Computed values

## SrAlSiN3 (P2_1)
DFT (r2SCAN) results
volumetric mass density: 4.19 g/cm3
signed distance to the hull of all other phases (positive above): 6 meV/atom
cohesive energy of the solid: 5.54 eV per atom
lab value: SrAlSiN3 (orthorhombic, Cmc21): density 4.145 g/cm³ (calculated from X-ray cell)

## Sm2ZrN3 (P-3m1)
DFT (PBE) results
volumetric mass density: 8.22 g/cm3
signed distance to the hull of all other phases (positive above): -8 meV/atom
density of states at the Fermi level: 0.21 per eV per atom

## RbAgTe (P4/nmm)
DFT (PBE) results
volumetric mass density: 5.25 g/cm3
signed distance to the hull of all other phases (positive above): 10 meV/atom
cohesive energy of the solid: 2.51 eV per atom

## KLu(SO4)2 (R-3)
DFT (r2SCAN) results
volumetric mass density: 3.97 g/cm3
signed distance to the hull of all other phases (positive above): -13 meV/atom
cohesive energy of the solid: 5.05 eV per atom

## La3YMg2Hf2O12 (P1)
DFT (r2SCAN) results
volumetric mass density: 7.10 g/cm3
signed distance to the hull of all other phases (positive above): 25 meV/atom
cohesive energy of the solid: 6.94 eV per atom

## cubic SrVO3
DFT (r2SCAN) results
volumetric mass density: 5.47 g/cm3
cohesive energy of the solid: 6.04 eV per atom
density of states at the Fermi level: 0.273 per eV per atom

## MnTaBr6 (P-31m)
r2SCAN+U results
volumetric mass density: 4.63 g/cm3

## LuAuAl (Pnma)
DFT (r2SCAN) results
volumetric mass density: 11.20 g/cm3
signed distance to the hull of all other phases (positive above): -76 meV/atom
cohesive energy of the solid: 4.62 eV per atom
density of states at the Fermi level: 0.46 per eV per atom

## TcO2·2H2O (C2/c)
DFT (r2SCAN) results
volumetric mass density: 3.94 g/cm3
signed distance to the hull of all other phases (positive above): 80 meV/atom
cohesive energy of the solid: 4.17 eV per atom
density of states at the Fermi level: 0.08 per eV per atom

## NaMgAlO3 (C2/m)
DFT (r2SCAN) results
volumetric mass density: 3.64 g/cm3
signed distance to the hull of all other phases (positive above): 76 meV/atom
cohesive energy of the solid: 5.27 eV per atom

## CrTiF5 (C2/c)
r2SCAN+U+rVV10 results
volumetric mass density: 3.60 g/cm3

## CsPb3O6 (P-31m)
DFT (r2SCAN) results
volumetric mass density: 6.26 g/cm3
signed distance to the hull of all other phases (positive above): 37 meV/atom
cohesive energy of the solid: 3.70 eV per atom
density of states at the Fermi level: 0.13 per eV per atom

## In4As2Se3 (P3m1)
r2SCAN+rVV10 results
volumetric mass density: 5.67 g/cm3
signed distance to the hull of all other phases (positive above): 22 meV/atom
cohesive energy of the solid: 3.27 eV per atom

## BaMg5P4 (P-3m1)
DFT (r2SCAN) results
volumetric mass density: 2.86 g/cm3
signed distance to the hull of all other phases (positive above): 31 meV/atom
cohesive energy of the solid: 3.36 eV per atom

## Ag3PS4 (Pmn2_1)
r2SCAN+D4 results
volumetric mass density: 4.78 g/cm3
signed distance to the hull of all other phases (positive above): -19 meV/atom

## Zr4InGe7 (I-4m2)
DFT (r2SCAN) results
volumetric mass density: 7.32 g/cm3
signed distance to the hull of all other phases (positive above): 21 meV/atom
cohesive energy of the solid: 4.95 eV per atom
density of states at the Fermi level: 0.23 per eV per atom

## La2Pd2Sn (P4/mbm)
DFT (r2SCAN) results
volumetric mass density: 8.17 g/cm3
signed distance to the hull of all other phases (positive above): -22 meV/atom
cohesive energy of the solid: 4.82 eV per atom
density of states at the Fermi level: 0.52 per eV per atom

## NaFeS2 (R-3m)
DFT (r2SCAN) results
volumetric mass density: 3.24 g/cm3
signed distance to the hull of all other phases (positive above): 78 meV/atom
cohesive energy of the solid: 3.74 eV per atom

## Li2Cu3Al (P4/mmm)
DFT (r2SCAN) results
volumetric mass density: 5.12 g/cm3
signed distance to the hull of all other phases (positive above): 90 meV/atom
cohesive energy of the solid: 3.13 eV per atom
density of states at the Fermi level: 0.27 per eV per atom

## Pd2AuSn6 (Immm)
DFT (r2SCAN) results
volumetric mass density: 8.80 g/cm3
cohesive energy of the solid: 3.70 eV per atom
density of states at the Fermi level: 0.379 per eV per atom

## KMn3CuP3 (Pmm2)
DFT (r2SCAN) results
volumetric mass density: 3.94 g/cm3
signed distance to the hull of all other phases (positive above): 32 meV/atom
cohesive energy of the solid: 3.61 eV per atom
density of states at the Fermi level: 0.24 per eV per atom

## KLiSi2O5 (P2_1)
DFT (r2SCAN) results
volumetric mass density: 2.54 g/cm3
signed distance to the hull of all other phases (positive above): 25 meV/atom
cohesive energy of the solid: 5.66 eV per atom

## CsOH·6H2O (Pmm2)
r2SCAN+rVV10 results
volumetric mass density: 2.46 g/cm3
signed distance to the hull of all other phases (positive above): 27 meV/atom
cohesive energy of the solid: 3.56 eV per atom

## LiMn2F6 (Pc)
r2SCAN+U results
volumetric mass density: 3.68 g/cm3
signed distance to the hull of all other phases (positive above): 13 meV/atom

## MnTi(BO3)2 (R-3)
r2SCAN+U results
volumetric mass density: 3.82 g/cm3

## Hf3ZrN4 (Pm-3m)
DFT (r2SCAN) results
volumetric mass density: 12.11 g/cm3
signed distance to the hull of all other phases (positive above): 51 meV/atom
cohesive energy of the solid: 7.38 eV per atom
density of states at the Fermi level: 0.31 per eV per atom

## Tb2RhSn2 (C2/m)
DFT (PBE) results
volumetric mass density: 8.93 g/cm3
density of states at the Fermi level: 0.53 per eV per atom

## Be2AlVN4 (Pc)
DFT (r2SCAN) results
volumetric mass density: 3.47 g/cm3
signed distance to the hull of all other phases (positive above): 32 meV/atom
cohesive energy of the solid: 5.60 eV per atom

## MnPtAs (F-43m)
DFT (r2SCAN) results
volumetric mass density: 10.04 g/cm3
cohesive energy of the solid: 4.43 eV per atom
density of states at the Fermi level: 0.29 per eV per atom

## CaEr6Pt2Po2 (Imm2)
DFT (r2SCAN) results
volumetric mass density: 10.04 g/cm3
signed distance to the hull of all other phases (positive above): 75 meV/atom
density of states at the Fermi level: 0.51 per eV per atom

## SbAs7 (Pm)
r2SCAN+rVV10 results
volumetric mass density: 5.47 g/cm3
signed distance to the hull of all other phases (positive above): 19 meV/atom
cohesive energy of the solid: 3.01 eV per atom

## CaFe(CO3)2 (R-3)
DFT (r2SCAN) results
volumetric mass density: 3.29 g/cm3
signed distance to the hull of all other phases (positive above): 12 meV/atom
cohesive energy of the solid: 5.84 eV per atom